Calculated properties

## hafnium dioxide, film with its surfaces parallel to the (100) planes, thickness ≈ 7 Å
PW91 results
CBM depth below vacuum: 1.97 eV

## tetragonal HfZrPb$_{2}$O$_{6}$ (space group I4/m, No. 87)
mBJ results
computed band gap E$_{g}$: 3.19 eV

## AgIn (space group C2/m)
r²SCAN results
near-Fermi-level density of states (DOS, window half-width ≈ 0.2 eV): 0.305 states/eV per atom
average band velocity magnitude at E$_{F}$: 12.68 10⁵ m/s

## (110)-oriented tetragonal ZrCrN$_{2}$ surface (space group P4/mmm, No. 123), 4.4-Å-thick slab
GGA-PBEsol results
E$_{surf}$: 1.32 J m⁻²

## monoclinic HfGeZrTiO$_{8}$ (space group P2, No. 3)
SevenNet-l3i5 (machine-learned potential) results
isotropic aggregate V$_{S}$: 2.827 km/s
Debye temperature (elastic): 405.7 K

## orthorhombic In$_{3}$Au$_{3}$ZrHf (space group Fmm2, No. 42)
r²SCAN results
atomic volume: 19.9 A^3/atom

## triclinic ordered Ge$_{0.625}$Si$_{0.375}$ (space group P1, No. 1)
GGA-PBE results
cell parameter a: 3.992 angstrom
cell parameter along the b axis: 6.897 angstrom
c lattice constant: 13.67 angstrom

## monoclinic HgCd$_{3}$Pb$_{2}$Se$_{2}$Te$_{4}$ (space group Cm, No. 8)
r²SCAN results
ρ: 6.712 g/cm3
mean NN distance: 2.772 angstrom
cell parameter a: 16.50 angstrom
cell parameter along the b axis: 4.563 angstrom
c lattice constant: 11.16 angstrom
∠(a, c) of the conventional cell: 107.5 deg

## trigonal Zn$_{2}$CdMgO$_{4}$ (space group P3m1, No. 156)
MACE-MPA-0 (machine-learned potential) results
enthalpy of formation: -1.74 eV per atom

## (100)-oriented tetragonal stannic oxide surface (space group I4/m, No. 87), 16.2-Å-thick slab
PBE+D3 results
CBM depth below vacuum: 6.89 eV
experiment: SnO2 (P42/mnm): electron affinity = 4.8 eV

## (100)-oriented tetragonal Al$_{5}$N$_{3}$As$_{2}$ surface (space group I$\bar{4}$m2, No. 119), 7.1-Å-thick slab
GGA-PBE results
near-Fermi-level density of states (DOS, window half-width ≈ 0.2 eV): 0.051 states/eV per atom

## cubic ordered AlSb$_{0.25}$As$_{0.75}$ (space group P$\bar{4}$3m, No. 215)
SevenNet-0 (machine-learned potential) results
bulk modulus K: 61 GPa

## α-SnO (space group P4/nmm), under +0.5% of biaxial strain in the (001) plane
PBE+D3(BJ) results
near-Fermi-level density of states (DOS, window half-width ≈ 0.4 eV): 0.041 states/eV per atom

## (11$\bar{2}$0)-oriented rhombohedral SnGeSTe surface (space group R3m, No. 160), 4.1-Å-thick slab
PET-OMAD-S (machine-learned potential) results
E$_{surf}$: 0.23 J m⁻²

## monoclinic ordered Ge$_{1.5}$Sn$_{1.5}$N$_{4}$ (space group C2, No. 5), Sb replacing Ge (site 1 of 2), 1 out of 6
GGA-PBEsol results
cell parameter a: 10.16 angstrom
cell parameter along the b axis: 7.198 angstrom
c lattice constant: 7.071 angstrom
average distance from the impurity site to the 4 nearest atoms: 2.027 angstrom
relative variation of the volume per atom: 3.619 %

## trigonal Mo$_{2}$SSe$_{2}$Te (space group P3m1, No. 156)
rev-vdW-DF2 results
computed width of the largest electronic gap close to E$_{F}$: 0.441 eV
computed electronic gap between occupied and empty levels: 0.441 eV

## rhombohedral ordered Hf$_{0.5}$Zr$_{0.5}$C (space group R$\bar{3}$m, No. 166), N replacing C, 1 out of 14
GGA-PBEsol results
cell parameter a: 3.274 angstrom
c lattice constant: 16.05 angstrom
average distance from the impurity site to the 6 nearest atoms: 2.317 angstrom
relative variation of the volume per atom: -0.442 %

## BiSbTe3 (space group P21/m), sheet, 2 layers
r2SCAN+rVV10 results
CBM depth below vacuum: 4.29 eV

## orthorhombic SnGe$_{2}$Si$_{21}$ (space group Cmm2, No. 35)
GGA-PBE results
atomic volume: 22.4 A^3/atom

## orthorhombic NbTa$_{2}$TiC$_{4}$ (space group Cmmm, No. 65)
MACE-MPA-0 (machine-learned potential) results
bulk modulus K: 337 GPa

## 2H-molybdenum(IV) selenide (space group P6$_{3}$/mmc, No. 194), Sb replacing Mo, 1 out of 8
GGA-PBE results
computed electronic gap between occupied and empty levels: 0.000 eV

## hexagonal AlHfTa$_{2}$C$_{2}$ (space group P$\bar{6}$m2, No. 187), Si replacing Al (next to 6 Al and 6 Ta), 1 out of 6
GGA-PBE results
cell parameter a: 3.197 angstrom
c lattice constant: 18.94 angstrom
average distance from the impurity site to the 12 nearest atoms: 2.994 angstrom
relative variation of the volume per atom: -0.649 %

## (110)-oriented B1 lithium chloride surface, 9.1-Å-thick slab
HSE06@PBE results
computed lowest direct bandgap: 6.271 eV
experiment: bulk LiCl (NaCl structure, Fm-3m): band gap = 9.4 eV

## (110)-oriented Heusler AlMn$_{2}$V surface, 4.1-Å-thick slab
GGA-PBEsol results
remark: doubtful
net magnetization: 0.76 Bohr magnetons per atom